Computed values

Calculations on Ni(001)/La$_{2}$O$_{3}$(0001) (A-type sesquioxide structure) with r²SCAN+rVV10 yield a spacing of 1.70 Å. Calculations on the CdS$_{1-x}$Te$_{x}$ (x = 0.25)/GaSb heterojunction grown on GaSb(110) with HSE06+SOC yield a hole barrier from the first layer into the second of -1.356 eV, a computed first layer's gap of 1.353 eV and a computed second layer's gap of 0.593 eV. With DFT (r2SCAN), we obtain for Ge(111) with a MoRh$_{3}$ overlayer an interface energy of 0.03 J/m². Calculations on a cubic InP(110)/tetragonal InGaP$_{2}$(100) [zincblende (110)] heterostructure, lattice match 3 with r²SCAN+rVV10 with HSE06 band edges (remark: this method missed its lab check) yield a valence offset (film less substrate) of -0.04 eV and a conduction offset (film less substrate) of -0.44 eV. Calculations on Pt2Ge on GaP(001) with DFT (r2SCAN) yield an interface energy of 0.50 J/m². With r²SCAN+rVV10 with HSE06 band edges, we obtain for a hexagonal Nb$_{3}$Te$_{4}$(10$\bar{1}$0) contact to cubic Si(100) (remark: this method failed a lab check: a barrier's change between two metals on one substrate) an electron barrier of 0.84 eV and a hole barrier of 0.28 eV. Calculations on cubic ZrW$_{2}$(111) covered by orthorhombic Cu$_{2}$GeTe$_{3}$(121) with r²SCAN+rVV10 yield a shortest distance across of 2.57 Å. With r²SCAN+rVV10 with dielectric-dependent hybrid r²SCAN band edges, we obtain for a tetragonal CdSnP$_{2}$(110)/tetragonal InGaAs$_{2}$(100) [zincblende (110)] heterostructure (remark: not checked against measurements) a valence offset (film less substrate) of -0.45 eV and a conduction offset (film less substrate) of 0.25 eV. Calculations on H interstitial at the 7-fold CoSi$_{2}$(001)/Si(001) interface (at a coverage of 1.69 × 10¹⁴ atoms cm⁻²) with DFT (r2SCAN) (remark: an idealized interface; this method failed its lab check) yield a shift of the electron barrier (doped less clean) of 0.00 eV. With r²SCAN+rVV10, we obtain for trigonal BaMg$_{2}$P$_{2}$(0001) covered by monoclinic Hf$_{2}$Te(001) (remark: this method failed a lab check: work of separation) a work of separation of 0.77 J/m². Calculations on a tetragonal MnPt(001) contact to monoclinic Ba$_{2}$ZnO$_{3}$(001) with r²SCAN+rVV10 with HSE06 band edges (remark: this method failed a lab check: a barrier's change between two metals on one substrate) yield an electron barrier of 2.40 eV and a hole barrier of 2.07 eV. Calculations on a tetragonal HfGeO$_{4}$(001)/cubic InSb(100) heterostructure with r²SCAN+rVV10 with HSE06 band edges yield a valence offset (film less substrate) of -4.87 eV and a conduction offset (film less substrate) of 1.28 eV. With DFT (r2SCAN), we obtain for the a-HfO$_{2}$/crystalline CuRu interface, with 4.5 interfacial O atoms per nm² (remark: a learned potential made the glass; this method failed its lab check) an effective work function of 5.303 eV. Calculations on a cubic Li$_{2}$Se(111)/monoclinic Bi$_{2}$Ti$_{4}$O$_{11}$(100) heterostructure with r²SCAN+rVV10 with HSE06 band edges yield a valence offset (film less substrate) of 1.87 eV and a conduction offset (film less substrate) of 1.99 eV. With r²SCAN+rVV10, we obtain for cubic ZnTe(110) covered by hexagonal Tc(10$\bar{1}$0) (remark: this method failed a lab check: work of separation) a work of separation of 1.83 J/m². Calculations on Li solute in Al at 800 K with DFT (r2SCAN) yield a free energy of segregation to grain boundaries of -0.223 eV, a segregation energy at the deepest site of -0.215 eV and a volume added per dissolved atom of 0.277 Å³. Calculations on cubic FeCo(110) covered by orthorhombic SrZrO$_{3}$(001) with r²SCAN+rVV10 (remark: an idealized interface; this method failed its lab check) yield an inverse interface capacitance with frozen ions of -1.3 m²/F and an added equivalent oxide thickness with frozen ions of -0.5 Å. With r²SCAN with HSE06 band edges, we obtain for Ge(110) with a LaPd$_{3}$ overlayer (remark: this method failed its lab check) an electron barrier of 0.48 eV and a hole barrier of 0.17 eV. Calculations on orthorhombic MgB$_{7}$(011) covered by cubic LuNiSb(110) with r²SCAN+rVV10 yield a work of separation of 2.59 J/m², a shortest distance across of 2.05 Å and an interface dipole of -1.15 eV. Calculations on cubic HfO$_{2}$(110) covered by tetragonal TaO$_{2}$(100) with r²SCAN+rVV10 (remark: this method failed a lab check: work of separation) yield a work of separation of 1.98 J/m². Calculations on RuAl(110) on LaAlO3(10−10) (rhombohedral perovskite structure) with r²SCAN+rVV10 (remark: this method failed a lab check: a work of adhesion's change between two substrates) yield a work of separation of 1.25 J/m², a work of adhesion (at most twice the metal's surface energy) of 1.25 J/m² and a contact angle of 122 degrees. With HSE06+SOC, we obtain for the AlAs/Al$_{x}$Ga$_{1-x}$As (x = 0.1875) heterojunction grown on GaAs(001) an electron barrier from the first layer into the second of 0.042 eV, a hole barrier from the first layer into the second of -0.479 eV, a computed first layer's gap of 1.971 eV and a computed second layer's gap of 1.534 eV. Calculations on a tetragonal Si$_{3}$Ge(112) [diamond structure (110)]/tetragonal Ga$_{2}$AsP(112) [zincblende (110)] heterostructure with hybrid DFT (HSE06) (remark: not checked against measurements) yield a valence offset (film less substrate) of 0.29 eV and a conduction offset (film less substrate) of -0.63 eV. Calculations on trigonal Si$_{3}$N$_{4}$(10$\bar{1}$0) covered by tetragonal Zr$_{3}$Ge(110) with r²SCAN+rVV10 yield a shortest distance across of 2.18 Å and an interface dipole of -1.61 eV.